Formula & Space group & Case & Method & Remark & Maximum zone-center phonon frequency (no LO-TO splitting) [1/cm] \\
\hline
NaAgGa$_2$S$_2$Te$_2$ & C2 & - & MACE-MPA-0+D3(BJ) (machine-learned potential) & without LO-TO splitting & 328 \\
Ca$_2$PdIn & P4/mmm & - & PET-MAD-S 1.6 (machine-learned potential) & without LO-TO splitting & 220 \\
CaCu$_2$ & Imma & fixed CaAu$_2$ cell & HSE06 & without LO-TO splitting & 182 \\
Sc$_2$LiGa$_3$ & P3m1 & - & PET-MAD-S 1.6 (machine-learned potential) & without LO-TO splitting & 481 \\
SrAl4S7 & C2/c & - & PBEsol & without LO-TO splitting & 518 \\
VPd2 & Immm & -2.4% uniaxial strain along [001], other dimensions held & HSE06 & without LO-TO splitting & 242 \\
Y$_3$Sc$_3$PtSi$_2$ & P$\bar{6}$2m & - & PET-MAD-S 1.6 (machine-learned potential) & without LO-TO splitting & 264 \\
Na$_2$TaBiO$_6$ & R3 & - & MACE-MPA-0 (machine-learned potential) & without LO-TO splitting & 773 \\